orthorhombic B2GaMn2 (space group Cmmm, No. 65) | DFT (LDA) | total magnetic moment per atom: 0.00 μB per atom